Task: estimate the rev-vdW-DF2//r²SCAN+rVV10 result for the reaction [C6H5N]H* + AlEt3 → [C6H5N]AlEt2* + C2H6 (AlEt3 = triethylaluminium) at a full inhibitor layer of aniline (bound by aniline → C6H6N* + ½ H2; 2.6 per nm²) on bare Mo(110) surface (simulation cell cross-section 1.54 nm²) (remark: not checked against measurements).
Answer: ETS relative to the separated reactants 0.21 eV, surface reaction barrier starting from the adsorbed state 1.12 eV, reaction energy from the separated reactants to the adsorbed products -1.32 eV and reaction energy from the separated reactants to the separated products -1.07 eV

Q: What does optB88-vdW//r²SCAN+rVV10 give for the reaction [C4H9S]* + AlMe3 → Me* + [C4H9S]AlMe2 (AlMe3 = trimethylaluminium) at a full inhibitor layer of butanethiol (bound by BuSH → C4H9S* + ½ H2; 6.1 per nm²) on bare Cu(111) (1.48 nm² cell) (remark: not checked against measurements; a higher saddle may lie on the way; from a constrained structure, not a true saddle)?
A: The ETS relative to the separated reactants is 2.44 eV and the surface reaction barrier starting from the adsorbed state is 2.90 eV.

Q: What does optB88-vdW//r²SCAN+rVV10 give for the reaction [C4H9O3P]H* + MoO2Cl2 → [C4H9O3P]MoOCl2(OH)* at a full inhibitor layer of butylphosphonic acid (bound by BuPO3H2 + OH* → PC4H10O3* + H2O; 3.3 per nm²), less one molecule per cell, on amorphous HfO2 with 6.7 OH/nm² (simulation cell cross-section 1.19 nm²) (remark: not checked against measurements; one patch of a glass that a learned potential made)?
A: The ETS relative to the separated reactants is 0.31 eV, the surface reaction barrier starting from the adsorbed state is 1.38 eV and the reaction energy from the separated reactants to the adsorbed products is -0.89 eV.

Q: What does rev-vdW-DF2 on r²SCAN+rVV10 geometries give for the reaction Ge-O + H2O → Ge-OH + H-O of one molecule with one Ge-O bond in amorphous GeO2 (at one 1.75 Å bond picked for a low transition state, with the attacked Ge bonded to 4 O, and the leaving O to 2 Ge at an angle of 126° to the bond) (remark: barely checked against measurements; a learned potential made the glass; probably about 0.2 eV too low, to judge by coupled cluster on molecules)?
A: The energy of the activated complex relative to the free gas and the bare glass is 0.02 eV and the barrier height from the molecule's lowest-energy configuration adjacent to the bond is 0.61 eV.

Q: What does rev-vdW-DF2//r²SCAN+rVV10 give for the reaction O-[C6H15Si]* + Ru(EtCp)2 → O-Ru(EtCp)* + [C6H15Si]EtCp (Ru(EtCp)2 = bis(ethylcyclopentadienyl)ruthenium) at a full inhibitor layer of butyl(dimethylamino)dimethylsilane (bound by SiMe2(nBu)(NMe2) + H* → SiC6H15* + C2H7N; 0.7 per nm²) on methylated a-SiO2 representing SiOCH, with surface densities of 2.8 nm⁻² for Si-CH3 and 1.4 nm⁻² for OH (simulation cell cross-section 1.45 nm²) (remark: not checked against measurements; a higher saddle may lie on the way; from a constrained structure, not a true saddle; one patch of a glass that a learned potential made; the slab may have a lower form)?
A: The ETS relative to the separated reactants is 3.02 eV and the surface reaction barrier starting from the adsorbed state is 3.65 eV.

Task: estimate the optB88-vdW//r²SCAN+rVV10 result for the reaction Ru(tmm)(CO)3 → Ru(CO)3* + tmm* (Ru(tmm)(CO)3 = tricarbonyl(trimethylenemethane)ruthenium) on bare W(110) surface (simulation cell cross-section 1.13 nm²) (remark: r2SCAN+rVV10 missed its lab check on barriers; a higher saddle may lie on the way).
Answer: ETS relative to the separated reactants -4.02 eV

Q: What does rev-vdW-DF2 on r²SCAN+rVV10 geometries give for the reaction Si-H + NH3 → Si-NH2 + H2 of one molecule with one Si-H bond in amorphous hydrogenated silicon nitride (SiN:H) with 20 atomic percent hydrogen (simulation cell Si44N62H26) (cleavage of one 1.49 Å bond chosen for a low-lying product, between an attacked Si bonded to 1 H and 3 N and a leaving H bonded to 1 Si) (remark: barely checked against measurements; the glass is a bond-switching model; probably about 0.2 eV too low, to judge by coupled cluster on molecules)?
A: The energy of the activated complex relative to the free gas and the bare glass is 1.94 eV and the barrier height from the molecule's lowest-energy configuration adjacent to the bond is 2.62 eV.

Q: What does rev-vdW-DF2//r²SCAN+rVV10 give for the reaction [C4H9S]* + Ru(PhEt)(Et-chd) → [C4H9S]Ru(PhEt)* + Et-chd (Ru(PhEt)(Et-chd) = (1-ethyl-1,4-cyclohexadiene)(ethylbenzene)ruthenium) at a full inhibitor layer of butanethiol (bound by BuSH → C4H9S* + ½ H2; 5.7 per nm²) on bare Ru(0001) surface (simulation cell cross-section 1.57 nm²) (remark: not checked against measurements; from a constrained structure, not a true saddle; its electronic state is in doubt)?
A: The ETS relative to the separated reactants is 7.06 eV and the surface reaction barrier starting from the adsorbed state is 7.56 eV.

Task: estimate the rev-vdW-DF2//r²SCAN+rVV10 result for the reaction N-H* + Ru(dmpd)2 → N-Ru(dmpd)* + Hdmpd (Ru(dmpd)2 = bis(2,4-dimethylpentadienyl)ruthenium) at a full inhibitor layer of acetic acid (bound by AcOH + NH2* → C2H3O2* + NH3; 4.3 per nm²), less one molecule per cell, on amorphous Si3N4 with 4.3 NH2 and 4.3 NH per nm² (1.16 nm² cell) (remark: not checked against measurements; a spectator ligand has slipped on or left its metal; its edge-sharing tetrahedra may be unusually reactive; one patch of a glass that a learned potential made; the slab has a lower form).
Answer: ETS relative to the separated reactants 2.33 eV, surface reaction barrier starting from the adsorbed state 3.05 eV, change in transition-state energy due to the inhibitor (inhibited − uninhibited, most favorable site on each) 1.96 eV and reaction energy from the separated reactants to the adsorbed products 1.44 eV

Task: estimate the rev-vdW-DF2//r²SCAN+rVV10 result for the reaction Ru(EtCp)2 → C14H17Ru* + H* (by C-H scission, and then H2O leaves to the gas; Ru(EtCp)2 = bis(ethylcyclopentadienyl)ruthenium) at a full inhibitor layer of acetic acid (bound by AcOH + OH* → C2H3O2* + H2O; 5.6 per nm²), less one molecule per cell, on Cu2O(100) with 5.6 bridging OH/nm² (model of native copper oxide) (simulation cell cross-section 1.43 nm²) (remark: not checked against measurements).
Answer: ETS relative to the separated reactants 1.36 eV, surface reaction barrier starting from the adsorbed state 1.96 eV, change in transition-state energy due to the inhibitor (inhibited − uninhibited, most favorable site on each) 0.65 eV, reaction energy from the separated reactants to the adsorbed products 0.81 eV and reaction energy from the separated reactants to the separated products 1.73 eV

Q: What does optB88-vdW//r²SCAN+rVV10 give for the reaction Si-H* + Ru(EtCp)2 → Si-Ru(EtCp)* + EtCpH (Ru(EtCp)2 = bis(ethylcyclopentadienyl)ruthenium) on H/4H-SiC(0001) (one H on every first-layer Si) (simulation cell cross-section 0.98 nm²) (remark: r2SCAN+rVV10 missed its lab check on barriers; a lower path may exist; on the hexagonally stacked one of this polytype's two terraces; the saddle covers only part of the step; the saddle may be that of another motion)?
A: The ETS relative to the separated reactants is 2.34 eV.

Task: estimate the HSE06-D3(BJ)//r²SCAN+rVV10 result for the reaction O-H* + HfCl4 → O-HfCl3* + HCl (first ligand exchange) on hydroxylated rutile-SnO2(110) carrying 4.7 terminal OH nm⁻² and 4.7 bridging OH nm⁻² (periodic surface cell, 1.29 nm²) (remark: r2SCAN+rVV10 missed its lab check on barriers; a higher saddle may lie on the way; sensitive to the slab's thickness).
Answer: ETS relative to separated reactants -1.27 eV and energy barrier of the reverse surface reaction, from adsorbed products 0.15 eV